{"compound": "amorphous Si₃N₄ with 4.3 NH₂ and 4.3 NH per 100 Å² of surface", "system": "reaction aniline → NHPh* + H* (by N-H scission, opening one of the surface's Si-N bonds), 1.16 nm² surface unit cell, gas-phase pressure of 10 Pa", "method": "transition-state theory on HSE06-D3(BJ)//r²SCAN+rVV10", "remark": "r2SCAN+rVV10 missed its lab check on sticking probabilities; its edge-sharing tetrahedra may be unusually reactive; one patch of a glass that a learned potential made; the adsorbed and transition states count from slightly different forms of the surface; the product can fall back, so it assumes a further step that takes 1 s; the slab has a lower form", "base-10 logarithm of the per-site net rate in s⁻¹ at 150 °C, assuming no competing reactions": -8.1, "base-10 logarithm of the per-site net rate in s⁻¹ at 250 °C, assuming no competing reactions": -7.0, "base-10 logarithm of the per-site net rate in s⁻¹ at 350 °C, assuming no competing reactions": -7.8, "base-10 logarithm of the per-site net rate in s⁻¹ at 450 °C, assuming no competing reactions": -8.6}
{"compound": "amorphous SiO₂ film surface with an areal OH density of 4.1/nm²", "system": "reaction O-[C3H9Si]* + Ru(EtCp)2 → O-Ru(EtCp)* + [C3H9Si]EtCp (Ru(EtCp)2 = bis(ethylcyclopentadienyl)ruthenium) at a full inhibitor layer of (dimethylamino)trimethylsilane (bound by SiMe3(NMe2) + H* → SiC3H9* + C2H7N; 2.8 per nm²), 1.45 nm² surface unit cell, gas-phase pressure of 10 Pa", "method": "transition-state theory on HSE06-D3(BJ)//r²SCAN+rVV10", "remark": "not checked against measurements; from a constrained structure, not a true saddle; one patch of a glass that a learned potential made; the final products' energy is unknown; the slab has a lower form; with estimated vibrations", "base-10 logarithm of the per-site net rate in s⁻¹ at 150 °C, assuming no competing reactions": -57.4, "base-10 logarithm of the per-site net rate in s⁻¹ at 250 °C, assuming no competing reactions": -47.1, "base-10 logarithm of the per-site net rate in s⁻¹ at 350 °C, assuming no competing reactions": -40.0}
{"compound": "clean (110) facet of W", "system": "reaction HfCp2Me2 → Hf(C5H5)2Me* + Me* (HfCp2Me2 = bis(cyclopentadienyl)dimethylhafnium) at a full inhibitor layer of acetylacetone (enol) (bound by Hacac → C5H7O2* + ½ H2; 2.7 per nm²), 1.48 nm² surface unit cell, gas-phase pressure of 10 Pa", "method": "transition-state theory on rev-vdW-DF2//r²SCAN+rVV10", "remark": "not checked against measurements; a product has no bond to the surface, and might desorb; from a constrained structure, not a true saddle; other bonds change too; the inhibitors move aside, over an unknown barrier; with estimated vibrations", "base-10 logarithm of the per-site net rate in s⁻¹ at 150 °C, assuming no competing reactions": -26.3, "base-10 logarithm of the per-site net rate in s⁻¹ at 250 °C, assuming no competing reactions": -22.0, "base-10 logarithm of the per-site net rate in s⁻¹ at 350 °C, assuming no competing reactions": -19.2}
{"compound": "clean (110) facet of Mo", "system": "reaction [C6H17N2Si]* + Mo(NtBu)2(NMe2)2 → NMe2* + [C6H17N2Si]Mo(NtBu)2(NMe2)* (Mo(NtBu)2(NMe2)2 = bis(tert-butylimido)bis(dimethylamido)molybdenum) at a full inhibitor layer of bis(dimethylamino)dimethylsilane (bound by SiMe2(NMe2)2 → SiC6H17N2* + ½ H2; 2.0 per nm²), 1.54 nm² surface unit cell, gas-phase pressure of 10 Pa", "method": "transition-state theory on rev-vdW-DF2//r²SCAN+rVV10", "remark": "not checked against measurements; a higher saddle may lie on the way; from a constrained structure, not a true saddle; with estimated vibrations", "base-10 logarithm of the per-site net rate in s⁻¹ at 150 °C, assuming no competing reactions": -39.9, "base-10 logarithm of the per-site net rate in s⁻¹ at 250 °C, assuming no competing reactions": -33.5, "base-10 logarithm of the per-site net rate in s⁻¹ at 350 °C, assuming no competing reactions": -29.2}
{"compound": "amorphous HfO2 with 6.7 OH per nm²", "system": "reaction O-H* + HfI4 → O-HfI3* + HI at a full inhibitor layer of butanethiol (bound by BuSH + OH* → C4H9S* + H2O; 3.3 per nm²), 1.19 nm² cell, gas at 10 Pa", "method": "transition-state theory on ωB97M-V//r²SCAN+rVV10", "remark": "not checked against measurements; one patch of a glass that a learned potential made; with estimated vibrations", "base-10 logarithm of the per-site net rate in s⁻¹ at 150 °C, assuming no competing reactions": -5.0, "base-10 logarithm of the per-site net rate in s⁻¹ at 250 °C, assuming no competing reactions": -1.8, "base-10 logarithm of the per-site net rate in s⁻¹ at 350 °C, assuming no competing reactions": -1.5}
{"compound": "clean (0001) facet of Ru", "system": "reaction HfCl4 → HfCl3* + Cl* at a full inhibitor layer of bis(dimethylamino)dimethylsilane (bound by SiMe2(NMe2)2 → SiC6H17N2* + ½ H2; 1.9 per nm²), 1.57 nm² surface unit cell, gas-phase pressure of 10 Pa", "method": "transition-state theory on optB88-vdW//r²SCAN+rVV10", "remark": "not checked against measurements; an unconfirmed saddle; the inhibitors move aside, over an unknown barrier; the product can fall back, so it assumes a further step that takes 1 s; with estimated vibrations", "base-10 logarithm of the per-site net rate in s⁻¹ at 150 °C, assuming no competing reactions": -0.8, "base-10 logarithm of the per-site net rate in s⁻¹ at 250 °C, assuming no competing reactions": -3.2, "base-10 logarithm of the per-site net rate in s⁻¹ at 350 °C, assuming no competing reactions": -4.8}
{"compound": "clean (111) facet of Cu", "system": "reaction Hf(NEtMe)4 → C12H31HfN4* + H* (by C-H scission; Hf(NEtMe)4 = tetrakis(ethylmethylamido)hafnium) at a full inhibitor layer of acetylacetone (enol) (bound by Hacac → C5H7O2* + ½ H2; 2.7 per nm²), 1.48 nm² surface unit cell, gas-phase pressure of 10 Pa", "method": "transition-state theory on optB88-vdW//r²SCAN+rVV10", "remark": "not checked against measurements; a product has no bond to the surface, and might desorb; assumes that the H is carried off; the inhibitors move aside, over an unknown barrier; with estimated vibrations", "base-10 logarithm of the per-site net rate in s⁻¹ at 150 °C, assuming no competing reactions": -6.2, "base-10 logarithm of the per-site net rate in s⁻¹ at 250 °C, assuming no competing reactions": -5.5, "base-10 logarithm of the per-site net rate in s⁻¹ at 350 °C, assuming no competing reactions": -5.2}
{"compound": "Cu₂O(100) with a bridging OH density of 5.6 nm⁻², as a model of the native oxide on Cu", "system": "reaction [C4H9S]* + MoCl5 → Cl* + [C4H9S]MoCl4 at a full inhibitor layer of butanethiol (bound by BuSH + OH* → C4H9S* + H2O; 5.6 per nm²), 1.43 nm² surface unit cell, gas-phase pressure of 10 Pa", "method": "transition-state theory on optB88-vdW//r²SCAN+rVV10", "remark": "not checked against measurements; a higher saddle may lie on the way; a surface atom is drawn up, over an unknown barrier; from a constrained structure, not a true saddle; includes a rearrangement of the surface; other bonds change too; the adsorbed precursor is ionized, so this holds only at about one per cell; the top may be a constrained point on the way into the layer; with estimated vibrations", "base-10 logarithm of the per-site net rate in s⁻¹ at 250 °C, assuming no competing reactions": -21.2, "base-10 logarithm of the per-site net rate in s⁻¹ at 400 °C, assuming no competing reactions": -16.4, "base-10 logarithm of the per-site net rate in s⁻¹ at 550 °C, assuming no competing reactions": -13.4}
{"compound": "amorphous Al₂O₃ film surface with an areal OH density of 7.2/nm²", "system": "reaction C3H9Si* + H2 → C3H10Si + H* at a full inhibitor layer of hexamethyldisilazane (bound by SiMe3(NHSiMe3) + H* → SiC3H9* + SiC3H11N; 2.7 per nm²), 1.11 nm² surface unit cell, gas-phase pressure of 10 Pa", "method": "transition-state theory on ωB97M-V//r²SCAN+rVV10", "remark": "r2SCAN+rVV10 missed its lab check on layers' densities and losses; one patch of a glass that a learned potential made; the slab has a lower form; with estimated vibrations", "base-10 logarithm of the per-site net rate in s⁻¹ at 150 °C, assuming no competing reactions": -25.3, "base-10 logarithm of the per-site net rate in s⁻¹ at 250 °C, assuming no competing reactions": -20.0, "base-10 logarithm of the per-site net rate in s⁻¹ at 350 °C, assuming no competing reactions": -16.4, "base-10 logarithm of the per-site net rate in s⁻¹ at 450 °C, assuming no competing reactions": -13.8}
{"compound": "clean TiN(100)", "system": "reaction [C2H6N]* + Ru(PhEt)(Et-chd) → [C2H6N]Ru(PhEt)* + Et-chd (Ru(PhEt)(Et-chd) = (1-ethyl-1,4-cyclohexadiene)(ethylbenzene)ruthenium) at a full inhibitor layer of bis(dimethylamino)dimethylsilane (bound by SiMe2(NMe2)2 → SiC4H12N* + C2H6N*; 1.1 per nm²), 1.78 nm² surface unit cell, gas-phase pressure of 10 Pa", "method": "transition-state theory on r²SCAN+rVV10", "remark": "not checked against measurements; a spectator ligand has slipped on or left its metal; from a constrained structure, not a true saddle; its electronic state is in doubt; with estimated vibrations", "base-10 logarithm of the per-site net rate in s⁻¹ at 150 °C, assuming no competing reactions": -28.3, "base-10 logarithm of the per-site net rate in s⁻¹ at 250 °C, assuming no competing reactions": -23.2, "base-10 logarithm of the per-site net rate in s⁻¹ at 350 °C, assuming no competing reactions": -19.6}
{"compound": "dimerized Si(100)-(2×1) surface saturated with one H atom per dimer atom", "system": "reaction Si-H* + Mo(NMe2)4 → Si-Mo(NMe2)3* + HNMe2 (Mo(NMe2)4 = tetrakis(dimethylamido)molybdenum), 1.18 nm² surface unit cell, gas-phase pressure of 10 Pa", "method": "transition-state theory on optB88-vdW//r²SCAN+rVV10", "remark": "r2SCAN+rVV10 missed its lab check on sticking probabilities; a higher saddle may lie on the way; an electron probably moves on adsorption", "base-10 logarithm of the per-site net rate in s⁻¹ at 150 °C, assuming no competing reactions": 0.0, "base-10 logarithm of the per-site net rate in s⁻¹ at 250 °C, assuming no competing reactions": -0.2, "base-10 logarithm of the per-site net rate in s⁻¹ at 350 °C, assuming no competing reactions": -0.4, "base-10 logarithm of the per-site net rate in s⁻¹ at 450 °C, assuming no competing reactions": -0.4}
{"compound": "amorphous Si2N2O with 1.7 NH2, 3.4 OH and 3.4 NH per nm²", "system": "reaction N-H* + Si2H6 → N-SiH2(SiH3)* + H2, 1.18 nm² cell, gas at 10 Pa", "method": "transition-state theory on HSE06-D3(BJ)//r²SCAN+rVV10", "remark": "r2SCAN+rVV10 missed its lab check on sticking probabilities; its edge-sharing tetrahedra may be unusually reactive; one patch of a glass that a learned potential made; the slab has a lower form; with estimated vibrations", "base-10 logarithm of the per-site net rate in s⁻¹ at 150 °C, assuming no competing reactions": -12.5, "base-10 logarithm of the per-site net rate in s⁻¹ at 250 °C, assuming no competing reactions": -10.2, "base-10 logarithm of the per-site net rate in s⁻¹ at 350 °C, assuming no competing reactions": -8.7, "base-10 logarithm of the per-site net rate in s⁻¹ at 450 °C, assuming no competing reactions": -7.5}
{"compound": "disordered RuO2 layer on Ru(0001), with 3.8 OH per nm² (a model of ruthenium's native oxide)", "system": "reaction WF6 → WF5* + F* (with further changes of bonds), 1.57 nm² cell, gas at 10 Pa", "method": "transition-state theory on r²SCAN+rVV10", "remark": "this method missed its lab check on sticking probabilities; includes a rearrangement of the surface; one patch of a glass that a learned potential made; other bonds change too; the product can fall back, so it assumes a further step that takes 1 s", "base-10 logarithm of the per-site net rate in s⁻¹ at 150 °C, assuming no competing reactions": 4.0, "base-10 logarithm of the per-site net rate in s⁻¹ at 250 °C, assuming no competing reactions": 2.5, "base-10 logarithm of the per-site net rate in s⁻¹ at 350 °C, assuming no competing reactions": 0.3, "base-10 logarithm of the per-site net rate in s⁻¹ at 450 °C, assuming no competing reactions": -1.4}
{"compound": "Si₀.₅Ge₀.₅(100)(2×1) at 1 ML Cl coverage (one Cl on each dimer atom)", "system": "reaction Cl* + GeH4 → H* + GeH3Cl, 1.22 nm² surface unit cell, gas-phase pressure of 10 Pa", "method": "transition-state theory on HSE06-D3(BJ)//r²SCAN+rVV10", "remark": "r2SCAN+rVV10 missed its lab check on sticking probabilities; one random arrangement of the alloy", "base-10 logarithm of the per-site net rate in s⁻¹ at 150 °C, assuming no competing reactions": -12.5, "base-10 logarithm of the per-site net rate in s⁻¹ at 250 °C, assuming no competing reactions": -9.8, "base-10 logarithm of the per-site net rate in s⁻¹ at 350 °C, assuming no competing reactions": -7.9, "base-10 logarithm of the per-site net rate in s⁻¹ at 450 °C, assuming no competing reactions": -6.5}